Simulation summary

1. BaRhOF4 [Pbcm]: r²SCAN enthalpy of formation -2.7 eV atom⁻¹